DFT results

| Compound | Space group | System | Functional | Result |
|---|---|---|---|---|
| Ba5Ac2Nb16O40 | P2/m | wavelength: 555, thickness: 200 | r2SCAN, from the optical spectrum | plasma frequency ωp of the free electrons 2.50 eV |
| LiSbTe2 | Fd-3m | - | r2SCAN | formation energy -0.50 eV atom⁻¹ |
| Hg2NI | Fd-3m | - | r2SCAN+rVV10 | calculated density 8.51 g/cc; formation energy ΔEcp relative to the most competing phases 390 meV atom⁻¹; atomization energy per atom 1.70 eV atom⁻¹ |
| K3InBiAs | Pmc21 | - | r2SCAN | formation energy -0.53 eV atom⁻¹ |
| BaCu2P2 | I4/mmm | - | r2SCAN+rVV10 | calculated density 5.72 g/cc; formation energy ΔEcp relative to the most competing phases 22 meV atom⁻¹; atomization energy per atom 4.17 eV atom⁻¹; DOS at EF 0.50 per eV per atom |
| LiCaF3 | Pm-3m | - | PBEsol | formation energy -3.38 eV atom⁻¹ |
| Th2IrGe2 | C2/m | - | PBEsol | PBEsol (∂P/∂T)_V at 300 K 2.83 MPa/K; absolute value of the thermal pressure coefficient at 300 K (PBEsol) 2.83 MPa/K |
| LiMnIO6 | R3 | - | r2SCAN+U | closest approach in energy of the top valence band to the next lower band around the VBM 0.13 eV; hole effective mass in the lightest direction 4.79 m0; largest principal effective mass of holes 6.76 m0; energy separation to the next band at the valence band maximum 0.28 eV |